First-principles data

r2SCAN predicts that F on O's site in amorphous InGaZnO4 (cooled at 3 K/ps) (at an O site originally bonded to Zn at 2.02 Å, In at 2.07 Å, Zn at 2.10 Å, In at 2.12 Å) (remark: a learned potential made the glass; not checked against measurements; one site in one model; includes a lasting rearrangement of the glass) has a Fermi level, counted upwards from the conduction band minimum, at which the ion takes two electrons and parts into a neutral O vacancy and a distant ion (charge +1) of 0.86 eV.
RPBE predicts that a single Mg adatom on the Fe(100) surface (remark: the same calculation in r2SCAN+rVV10 missed its lab check on metal adatoms) has an adsorption energy referenced to the isolated gas-phase atom (negative if bound) of -1.240 eV.
transition-state theory with Eckart tunneling on PBE0-D3(BJ)//ωB97X-D3(BJ) gives the gas-phase protolysis SiH2Br2 + H2 → SiH3Br + HBr (remark: the same calculation in ωB97M-V missed its lab check on rates) a log₁₀[k$_∞$(100 °C)/(cm³ molec⁻¹ s⁻¹)] of -38.5, a log₁₀[k$_∞$(200 °C)/(cm³ molec⁻¹ s⁻¹)] of -32.8, a log₁₀[k$_∞$(300 °C)/(cm³ molec⁻¹ s⁻¹)] of -29.1 and a log₁₀[k$_∞$(400 °C)/(cm³ molec⁻¹ s⁻¹)] of -26.5.
r²SCAN+rVV10 predicts that the reaction Y-O + H2 → Y-H + H-O of one molecule with one Y-O bond in vitreous Y$_2$O$_3$ (at one 2.28 Å bond picked for a low product, with the attacked Y bonded to 6 O, and the leaving O to 4 Y at angles of 89°, 100° and 134° to the bond, before the molecule comes) (remark: a learned potential made the glass) has a Bader charge on the attacked Y atom of 2.16 e and a Bader charge of the leaving oxygen of -1.46 e.
RPBE on r²SCAN geometries gives nitrogen-site gallium in tantalum nitride in P$\bar{6}$m2, #187 (remark: not checked against measurements; may not be converged with the cell's size) a dissolution energy of Ga with bulk Ga and N$_2$ as reference states of 7.64 eV.
RPBE on r²SCAN geometries predicts that amorphous Ta$_{75}$Si$_{25}$ with one added K atom (geometry-optimized from the largest cavities, site average) (remark: not checked against measurements; a learned potential made the glass) has a solution energy with respect to elemental bulk K of 6.38 eV.
HISS gives V_O with added H near the a-HfO$_2$/a-InGaZnO$_4$ interface (0.8 angstroms inside the InGaZnO$_4$ (amorphous) from interface 1) (remark: one site in one model; a nearby site is lower; a lower state of another sort isn't counted; includes a wider rearrangement of the stack; a lower structure may be missing; the passivant doesn't stay bonded at the defect; not checked against measurements) an energy change on passivation, atoms exchanged with H$_2$ molecules, Fermi level at midgap of amorphous InGaZnO$_4$ (negative if exothermic) of -2.48 eV.
LDA gives TiO$_2$ in the anatase structure with Ti-site substitution of 1 C per 16 f.u. (stress-free, space group P1, the ideal anatase cell's axes a ≤ b) (remark: not checked against measurements; the cell is polar, so this may be a frozen ferroelectric's response; includes local shifts around the defects) an ionic polarisation using formal charges of 16.8 μC/cm2.
LAK on r²SCAN geometries predicts that a Zn atom (bonded to 4 O; 3.50 Å from the defect) at an O vacancy holding one H (charge +1; as H on metal; the missing O was bonded to 2 In and 2 Zn; nearest metals Zn at 1.7 Å, In at 2.2 Å, In at 2.5 Å, Zn at 2.7 Å and Ga at 3.2 Å) in amorphous In-Ga-Zn-O (In:Ga:Zn = 1:1:2) (remark: such values missed their lab check; a learned potential made the glass) has a zinc-67 quadrupolar coupling C_Q of -25.7 MHz.
PBE0-D3(BJ)//ωB97X-D3(BJ) gives the gas-phase dissociative electron attachment e⁻ + NbCl4(OSiMe3) → NbCl4 + OSiMe3⁻ (remark: not checked against measurements) a thermochemical threshold at 0 K of 1.23 eV.
rev-vdW-DF2 gives AlH(CH$_3$)$_2$(ads) → Al(CH$_3$)$_2$(ads) + H(ads) on Al-terminated RuAl(100), acac-precovered at 2.5 nm⁻² (1.61 nm² cell, acac: acetylacetonate) (remark: this method missed its lab check on clean surfaces' barriers; the barrier may be too high, as the path starts above the reactants' lowest state; the layer rearranges into a higher form than its reference, and a lower one may exist) a reaction barrier measured from the adsorbed reactant of 1.61 eV, a transition-state energy relative to the separately adsorbed products of 1.59 eV and an apparent activation barrier, referenced to the gas-phase reactant of 0.08 eV.
r²SCAN molecular dynamics gives the antimony recoil atom in gallium antimonide in F$\bar{4}$3m, #216 (E$_{PKA}$ = 13.1 eV, single run, coordination 4 Ga, 144-atom box, 0 K, recoil angle ≈3° to [100] and 52° to a PKA-to-neighbor bond vector, impact parameter b = 2.0 Å for Ga 4.7 Å ahead) an E$_{kin}$ of the PKA at 864.98 fs of 0.51 eV, an E$_{kin}$ of the PKA at 1292.48 fs of 0.22 eV and an E$_{kin}$ of the PKA at 1937.48 fs of 0.08 eV.
DD-PBE0 on HSE06 geometries predicts that silicon-site zirconium complexed with silicon-site gallium in alpha-quartz silica in P3$_2$21, #154 (charge 0, spin 1/2, about C1 symmetry, nucleus: Si with 4 O at 1.60 to 1.62 Å, 4.84 Å from the atom with the most spin) (remark: HSE06, which gave the structure, may spread the hole too far) has a ∫(ρ↑ − ρ↓) dV over the atom's Voronoi cell of 0.000 electrons.
r²SCAN+rVV10 predicts that selenium-site bismuth in α-arsenic triselenide (4e position, CN = 2 (As), average neighbour distance 2.45 Å) has a local magnetic moment on the Bi atom in charge state 0, within its PAW sphere of 0.41 μ_B.
optB88-vdW//rev-vdW-DF2 predicts that the reaction Rh(cod)(Cp)* + H* → Rh(cod)* + CpH* on Rh(100) (cod: 1,5-cyclooctadiene) (remark: the same calculation in rev-vdW-DF2 missed its lab check; the path may rise further; only an estimate, as no saddle converged) has an activation barrier from reactants adsorbed at infinite separation of 0.16 eV.
rev-vdW-DF2 predicts that the bilayer with SnS$_2$ below and HfSSe above, AbC CaB stacking, HfSSe layered S-Hf-Se from the bottom (atomic planes listed from the bottom, A/B/C for anions, layers strained to share one in-plane unit cell) (remark: not checked against measurements) has a change in electrostatic potential from the bottom vacuum to the top vacuum of -97.3 mV.
HISS predicts that a •N≡Ga3 center near the interface of HfO$_2$ on GaN(0001) (1.2 Å into the GaN from interface 2, the N face, (000-1), of GaN against HfO2, total charge +1, reaction: among the atoms of N-H + H on an anion, a step that breaks N-H and O-H and forms N-H and O-H) (remark: one path at one site in one model; a more direct path may be much lower; not checked against measurements) has a transition-state energy relative to an isolated neutral dangling bond, gas-phase H$_2$ and a hole at the valence-band maximum of GaN of -3.08 eV.
PBE0-D3(BJ)/SMD//B3LYP-D4 predicts that Si–O bond cleavage in Si(OH)$_3$-OH by H$_3$PO$_4$ with H$_3$O⁺ in aqueous solution (3 extra explicit H2O, [preassociated etchant] = 1 M, associative mechanism) (remark: this method missed its lab check; the change with temperature is unreliable) has a log10 of the pseudo-first-order Eyring rate constant per bond in s⁻¹ at 80 °C and 1 mol/L preassociated etchant of 2.9 and a log10 of the pseudo-first-order Eyring rate constant per bond in s⁻¹ at 160 °C and 1 mol/L preassociated etchant of 2.7.
LAK on r²SCAN geometries predicts that an O atom (bonded to 2 Ga and 2 Zn; 2.98 Å from the defect) at an O vacancy holding one H (charge -1; as H on metal; the missing O was bonded to 3 Ga; nearest metals Ga at 1.2 Å, Ga at 1.8 Å, Ga at 2.8 Å, Ga at 2.9 Å and Zn at 3.5 Å) in amorphous GaZnO_x (Ga/Zn = 2/1) (remark: such values missed their lab check; a learned potential made the glass; metals trap two of the electrons) has a NQCC C_Q for ¹⁷O of 2.07 MHz.
r2SCAN predicts that an O atom (bonded to 4 Zn; 3.88 Å from the defect) at interstitial H (charge +1; as a hydroxyl; nearest metals Zn at 2.4 Å, Zn at 2.6 Å, Zn at 3.1 Å, Ga at 3.1 Å and Zn at 3.1 Å) in amorphous GaZnO_x (Ga/Zn = 1/5) (remark: such values missed their lab check; a learned potential made the glass) has a NQCC C_Q for ¹⁷O of 3.55 MHz and an asymmetry parameter η of the electric field gradient tensor of 0.10.
r2SCAN gives an interstitial sulfur atom in θ-alumina in C2/m, #12 (lowest-energy structure on the migration pathway) (remark: not checked against measurements) an Ω$_{rel}$ at q = 0 of 16.4 Å^3.
RPBE gives a near-interface dangling-bond defect on a Si atom bonded to three C atoms, in SiO$_2$ on the polar (0001)/(000-1) surfaces of 4H-SiC (0.8 Å into the 4H-SiC from interface 1, the Si face, (0001), of 4H-SiC against SiO2, total charge 0, reaction: among the atoms of Si-H + H2S, a step that breaks Si-H and S-H and forms Si-H, Si-S and O-H) (remark: one path at one site in one model; a more direct path may be much lower; not checked against measurements) an E$_{TS}$ − [E(neutral passivated site) + E(H$_2$S, gas)] of 2.93 eV.
PBEsol on HSE06 geometries predicts that a Si dangling bond (backed by two Si and one O) with added SH (charge 0; at the Si/SiO2 interface at the channel's upper face; nearest its centre are S at 0.8 Å, H at 1.2 Å and Si at 1.5 Å) in a stack of HfO$_2$/SiO$_2$/(001) Si heterostructure (remark: atoms' shifts narrowly missed their lab check; one small model of the interface) has a defect-induced initial-state Si 2p CLS of a single atom at 3.3 Å from the centre of the defect of 0.02 eV, a change in Si 2p binding energy on introducing the defect (initial-state model, 2-atom average at 3.4 Å from the defect centre) of 0.08 eV, a defect-induced initial-state Si 2p CLS of a single atom at 3.5 Å from the centre of the defect of 0.00 eV, a defect-induced initial-state Si 2p CLS of a single atom at 3.6 Å from the centre of the defect of 0.03 eV, a defect-induced initial-state O 1s CLS of a single atom at 3.7 Å from the centre of the defect of -0.09 eV and a defect-induced initial-state Si 2p CLS of a single atom at 3.8 Å from the centre of the defect of 0.00 eV.
PBEsol on HSE06 geometries predicts that substitutional platinum in diamond-cubic germanium in Fd$\bar{3}$m, #227 (at the measured lattice, charge +1, spin 1/2, about C3v symmetry, nucleus: Ge with 1 Pt at 2.41 Å and 3 Ge at 2.46 Å, 2.41 Å from the atom with the most spin) (remark: sensitive to the k-mesh; rough, as it's sensitive to the k-mesh; the isotropic part lacks core polarization) has a ⁷³Ge isotropic HF parameter a of -55.3 MHz and an anisotropic ⁷³Ge hyperfine coupling constant b (A∥ = a + 2b) of -7.41 MHz.